Calculated properties

hydroxylated monoclinic ZrO2(-111), with 4.5 bridging OH per nm², carrying the product of Ru(chd)(CO)3 → Ru(chd)(CO)2* + CO, reaction Ru(chd)(CO)2* + H2 → Ru(chd)(CO)(H2)* + CO, 1.33 nm² cell
functional: rev-vdW-DF2//r²SCAN+rVV10
remark: not checked against measurements
barrier height measured from the adsorbed state: 1.44 eV
transition-state energy referenced to the reactants at infinite separation: 1.33 eV
ΔE, separated reactants → adsorbed products: 1.10 eV
overall energy change of reaction from isolated reactants to isolated products: 1.40 eV
gaseous product desorption energy: 0.30 eV

pristine Ru(0001), reaction C6H18NSi2* + H2 → SiMe3(NHSiMe3) + H* at a full inhibitor layer of hexamethyldisilazane (bound by SiMe3(NHSiMe3) → Si2C6H18N* + ½ H2; 1.9 per nm²), 1.57 nm² of surface per supercell
functional: r²SCAN+rVV10
remark: this method missed its lab check on layers' densities and losses
ΔE, separated reactants → adsorbed products: -0.52 eV
overall energy change of reaction from isolated reactants to isolated products: 0.58 eV
gaseous product desorption energy: 1.10 eV

amorphous SiO2 with 4.1 OH per nm², dicarbonyl(methylcyclopentadienyl)(nitrosyl)molybdenum adsorbed on a full inhibitor layer of acetic acid (bound by AcOH + OH* → C2H3O2* + H2O; 3.4 per nm²), less one molecule per cell,, 1.45 nm² cell
functional: ωB97M-V//r²SCAN+rVV10
remark: not checked against measurements; one patch of a glass that a learned potential made; the slab has a lower form
molecular ΔE_ads (negative for binding): -0.86 eV

TiN(111) terminated by a full O overlayer where the next N plane would sit, with one H per three O, reaction O-H* + Ru(PhEt)(Et-chd) → O-Ru(PhEt)(Et-chd·H)* (Ru(PhEt)(Et-chd) = (1-ethyl-1,4-cyclohexadiene)(ethylbenzene)ruthenium), 0.93 nm² of surface per supercell
functional: r²SCAN+rVV10
lower bound for the imaginary normal-mode frequency of the first-order saddle point: 651 1/cm

non-crystalline HfO2 with an areal fluorine density of 6.7 atoms nm⁻², reaction MoCl5 → MoCl4* + Cl*, 1.19 nm² supercell, gas pressure 10 Pa
functional: transition-state theory on rev-vdW-DF2//r²SCAN+rVV10
remark: this method missed its lab check on sticking probabilities; a lower path may exist; one patch of a glass that a learned potential made; the product can fall back, so it assumes a further step that takes 1 s; the slab has a lower form
log₁₀ of the net reaction rate per surface site (s⁻¹) at 150 °C, side reactions ignored: 4.1
log₁₀ of the net reaction rate per surface site (s⁻¹) at 250 °C, side reactions ignored: 2.1
log₁₀ of the net reaction rate per surface site (s⁻¹) at 350 °C, side reactions ignored: -0.4
log₁₀ of the net reaction rate per surface site (s⁻¹) at 450 °C, side reactions ignored: -2.2

Co native oxide surface model: wurtzite CoO(0001), 5.7 OH/nm², all bridging, reaction Si(nPr)(OMe)3 → Si(nPr)(OMe)2* + OMe* (Si(nPr)(OMe)3 = trimethoxy(propyl)silane), 1.40 nm² of surface per supercell
functional: optB88-vdW//r²SCAN+rVV10
remark: not checked against measurements; this method nearly closes the oxide's gap
ΔE, separated reactants → adsorbed products, annealed surface: -2.09 eV

θ-phase TaN(0001) capped by one monolayer of NH in the next N positions, MoO2Cl2 adsorbed, 0.89 nm² of surface per supercell
functional: r²SCAN+rVV10
remark: crowded by its periodic images; the adsorbed molecule is an ion
shortest O–H distance between the molecule and the surface (O in the molecule, H in the surface): 2.19 Å
net molecular charge in the adsorbed state (Bader partitioning): -0.51 e

pristine Ir(111), MoO2Cl2 adsorbed on a full inhibitor layer of butanethiol (bound by BuSH → C4H9S* + ½ H2; 5.7 per nm²), 1.59 nm² of surface per supercell
functional: r²SCAN+rVV10
remark: not checked against measurements
molecular ΔE_ads (negative for binding): -0.64 eV

amorphous Al2O3 with 7.2 OH per 100 Å² of surface, reaction MoF6 → MoF5* + F* at a full inhibitor layer of ethanol (bound by EtOH + OH* → C2H5O* + H2O; 5.4 per nm²), less one molecule per cell,, 1.11 nm² supercell, gas pressure 10 Pa
functional: transition-state theory on r²SCAN+rVV10
remark: not checked against measurements; one patch of a glass that a learned potential made; other bonds change too; the inhibitors move aside, over an unknown barrier; the product can fall back, so it assumes a further step that takes 1 s; the slab has a lower form; with estimated vibrations
log₁₀ of the net reaction rate per surface site (s⁻¹) at 250 °C, side reactions ignored: -5.5

bare C54-TiSi2(001), reaction Hf(MeCp)2Me2 → Hf(MeCp)2Me* + Me* (Hf(MeCp)2Me2 = dimethylbis(methylcyclopentadienyl)hafnium), 1.57 nm² cell, gas at 10 Pa
functional: transition-state theory on r²SCAN+rVV10
remark: this method missed its lab check on sticking probabilities; other bonds change too; the saddle may be that of another motion; the slab has a lower form
base-10 logarithm of the reverse rate coefficient in s⁻¹ at 250 °C: 3.9

pristine Rh(111), reaction Ru(tmm)(CO)3 → C7H5O3Ru* + H* (by C-H scission; Ru(tmm)(CO)3 = tricarbonyl(trimethylenemethane)ruthenium) at a full inhibitor layer of aniline (bound by aniline → C6H6N* + ½ H2; 3.0 per nm²), 0.99 nm² of surface per supercell
functional: rev-vdW-DF2//r²SCAN+rVV10
remark: not checked against measurements; its electronic state is in doubt; r2SCAN+rVV10's magnetism here may be an artefact
transition-state energy referenced to the reactants at infinite separation: 1.35 eV
barrier height measured from the adsorbed state: 2.00 eV
shift of the transition-state energy by the inhibitor, inhibited less uninhibited surface, each at its best site: 4.22 eV
ΔE, separated reactants → adsorbed products: 0.99 eV

pristine Cu(111), reaction [C4H10O3Si]H* + RuO4 → [C4H10O3Si]ORuO2(OH)* at a full inhibitor layer of butyltrihydroxysilane (bound by Si(nBu)(OH)3 → SiC4H11O3* + ½ H2; 5.4 per nm²), 1.48 nm² of surface per supercell
functional: r²SCAN+rVV10
remark: the reference layer relaxed to a lower form
Bader atomic charge of the C atom taking part in the reaction, at the transition state: -0.07 e
Bader atomic charge of the H atom taking part in the reaction, at the transition state: 0.42 e

Mo(110), with half a layer of O in threefold hollows (2×1), reaction [C4H9S]* + Ru(tmm)(CO)3 → [C4H9S]Ru(tmm)(CO)2* + CO (Ru(tmm)(CO)3 = tricarbonyl(trimethylenemethane)ruthenium) at a full inhibitor layer of butanethiol (bound by BuSH → C4H9S* + ½ H2; 5.0 per nm²), less one molecule per cell,, 1.82 nm² cell
functional: r²SCAN+rVV10
remark: an unconfirmed saddle; the reference layer relaxed to a lower form
Bader atomic charge of the S atom taking part in the reaction, at the transition state: -0.43 e
Bader atomic charge of the Ru atom taking part in the reaction, at the transition state: 0.85 e
Bader atomic charge of the C atom taking part in the reaction, at the transition state: 1.15 e

GaN(0001), with OH on three in four of the top Ga atoms and H2O on the rest, MoO2Cl2 adsorbed, 1.05 nm² cell
functional: r²SCAN+rVV10
remark: includes a rearrangement of the surface; the polar slab has an unscreened field; the slab has a lower form
Δμ per cell on adsorption (positive for positive end outward): -0.41 e Å
adsorption-energy ZPE correction: 0.02 eV
entropy change on adsorption (harmonic approximation, 250 °C, 1 bar): -223 J/(mol K)

pristine W(110), reaction C11H19O2* + H2 → Hthd + H* at a full inhibitor layer of 2,2,6,6-tetramethyl-3,5-heptanedione (enol) (bound by Hthd → C11H19O2* + ½ H2; 1.3 per nm²), 1.48 nm² supercell, gas pressure 10 Pa
functional: transition-state theory on optB88-vdW//r²SCAN+rVV10
remark: r2SCAN+rVV10 missed its lab check on layers' densities and losses
log₁₀ of the net reaction rate per surface site (s⁻¹) at 150 °C, side reactions ignored: -28.1
log₁₀ of the net reaction rate per surface site (s⁻¹) at 250 °C, side reactions ignored: -18.9
log₁₀ of the net reaction rate per surface site (s⁻¹) at 350 °C, side reactions ignored: -13.7
log₁₀ of the net reaction rate per surface site (s⁻¹) at 450 °C, side reactions ignored: -10.5

amorphous Si3N4, surface groups: 4.3 NH2/nm² + 4.3 NH/nm², reaction [C6H5O]* + MoCl5 → Cl* + [C6H5O]MoCl4 at a full inhibitor layer of phenol (bound by phenol → C6H5O* + H*; 1.7 per nm²), less one molecule per cell,, 1.16 nm² of surface per supercell
functional: r²SCAN+rVV10
remark: not checked against measurements; from a constrained structure, not a true saddle; its edge-sharing tetrahedra may be unusually reactive; its electronic state is in doubt; one patch of a glass that a learned potential made; the slab has a lower form
barrier height measured from the adsorbed state: 2.47 eV

bare TiC(100), reaction MoOCl4 → MoCl4* + O*, 1.21 nm² cell
functional: optB88-vdW//r²SCAN+rVV10
remark: not checked against measurements
ΔE, separated reactants → adsorbed products, annealed surface: -4.07 eV

bare NiSi(010) slab cut from the Pnma cell with b as its shortest edge, reaction [C6H5N]H* + Ru(EtCp)2 → [C6H5N]Ru(EtCp)* + EtCpH (Ru(EtCp)2 = bis(ethylcyclopentadienyl)ruthenium) at a full inhibitor layer of aniline (bound by aniline → C6H6N* + H*; 2.7 per nm²), less one molecule per cell,, 1.13 nm² of surface per supercell
functional: optB88-vdW//r²SCAN+rVV10
remark: not checked against measurements; crowded by its periodic images; from a constrained structure, not a true saddle; the slab has a lower form
barrier height measured from the adsorbed state: 4.08 eV

bare Co(0001), reaction CCTBA → Co2(CO)5(C6H10)* + CO* (CCTBA = dicobalt hexacarbonyl tert-butylacetylene), 1.47 nm² cell, gas at 10 Pa
functional: transition-state theory on r²SCAN+rVV10
remark: this method missed its lab check on sticking probabilities; from a constrained structure, not a true saddle; with estimated vibrations
log10 of the prefactor of the reaction from the adsorbed state in s⁻¹ at 250 °C: 13.0
log10 k_fwd (k_fwd in s⁻¹, adsorbed reactant) at 250 °C: 9.7

clean RuO2(110), HfCl4 adsorbed on a full inhibitor layer of aniline (bound by aniline → C6H6N* + H*; 1.7 per nm²), less one molecule per cell,, 1.18 nm² of surface per supercell
functional: transition-state theory on rev-vdW-DF2//r²SCAN+rVV10
remark: not checked against measurements; its electronic state is in doubt; r2SCAN+rVV10's magnetism here may be an artefact; with estimated vibrations
Arrhenius activation energy of molecular desorption at 250 °C: 3.13 eV
log10 of the rate coefficient for molecular desorption in s⁻¹ at 150 °C: -19.0
log10 of the rate coefficient for molecular desorption in s⁻¹ at 250 °C: -11.9
log10 of the rate coefficient for molecular desorption in s⁻¹ at 350 °C: -7.1

a-WO3 surface (4.1 OH nm⁻²) representing the native oxide of tungsten, reaction C2H5O* + H2 → EtOH + H* at a full inhibitor layer of ethanol (bound by EtOH + OH* → C2H5O* + H2O; 3.4 per nm²), 1.46 nm² of surface per supercell
functional: r²SCAN+rVV10
remark: one patch of a glass that a learned potential made
newly formed H-W bond length in the product: 1.70 Å

amorphous Si2N2O surface model with NH2, OH and NH groups at respective areal densities of 1.7, 3.4 and 3.4 nm⁻², tetrakis(dimethylamido)hafnium adsorbed on a full inhibitor layer of (dimethylamino)trimethylsilane (bound by SiMe3(NMe2) + H* → SiC3H9* + C2H7N; 2.5 per nm²), 1.18 nm² of surface per supercell
functional: transition-state theory on r²SCAN+rVV10
remark: not checked against measurements; one patch of a glass that a learned potential made; the slab has a lower form; with estimated vibrations
log10 of the rate coefficient for molecular desorption in s⁻¹ at 150 °C: 12.2

Ge(100)-(2×1) with H-Ge-Ge-H surface dimers (one H per dimer atom), reaction Ge-H* + MoO2Cl2 → Ge-Cl* + MoHO2Cl, 1.28 nm² of surface per supercell
functional: rev-vdW-DF2//r²SCAN+rVV10
remark: not checked against measurements
ΔE, separated reactants → adsorbed products: 0.21 eV
overall energy change of reaction from isolated reactants to isolated products: 0.61 eV
gaseous product desorption energy: 0.40 eV